DFT results

Within DFT (r2SCAN), Si4Se5SO2 (#5) is found to have a cell volume per atom of 23.2 Å3/atom.

Zr2AgAl (P4/mmm) (+1.5% uniaxial strain along [110]) was studied in EAM (force field), where its cell volume per atom equals 20.6 Å3/atom.

Pd3In (#221) (+1.5% biaxial strain in the (111) plane) was studied in hybrid DFT (HSE06), where its cell volume per atom equals 16.3 Å3/atom.

Within DFT (PBEsol), Na2CdSTe (#8) is found to have a cell volume per atom of 25.7 Å3/atom.